At the HSE06 hybrid DFT level, interstitial Au in HfO2 (space group Pca21) (remark: a lower state may be missing; spin-orbit coupling matters here, and is left out; the carriers may be the host's own; less sure for a partly filled d or f shell; a charge may not be stable; the host's gap may be too narrow; this method missed its lab check) shows a transition level above valence band (+4/+3) of 0.16 eV and a transition level below conduction band (+4/+3) of 5.91 eV.